First-principles data

HSE06 on r2SCAN geometries run on low-density a-InGaZnO4 (ρ = 5.24 g/cm³), O atom (bonded to 1 Ga and 3 Zn at 1.88 to 2.04 Å), defect-free, quenched sample 1 (remark: such values missed their lab check; a learned potential made the glass; the sign means little, as η is near 1) finished: C_Q(¹⁷O) = 1.95 MHz